Task: estimate the HISS result for Ti2Sn2S7Se (space group P3m1).
Answer: calculated VBM–CBM gap 0.98 eV

Q: What does PBEsol give for CaMg₃Ti₄N₈ (space group P1, #1)?
A: The calculated VBM–CBM gap is 2.42 eV.